{"compound": "C", "space_group": "Fd-3m", "system": "Ge on C's site next to interstitial H, charge +1, C1 symmetry", "method": "DFT-r2SCAN", "H–C separation averaged over 2 neighbours of the defect's hydrogen atom (96-site supercell, single-k-point sampling) [Å]": 1.136, "total spin moment m_spin [Bohr magnetons]": 0}